## ZnAlAsS in Pca21, (010) surface
the study of adsorption in HSE06+D4 (starting from r2SCAN's structures) results
E_ads(S) from HSE06+D4: 0.98 eV

## Ga27As25N2 in P1, (-1 1 1) surface plane
the study of adsorption in HSE06+D4 (starting from r2SCAN's structures) results
remark: on one of two sides that nearly tie
E_ads(S) from HSE06+D4: -0.23 eV

## intermetallic DyCuGa in C2/m, (2 0 -1) surface plane
the study of adsorption in HSE06+D4 (starting from r2SCAN's structures) results
E_ads(S) from HSE06+D4: -2.66 eV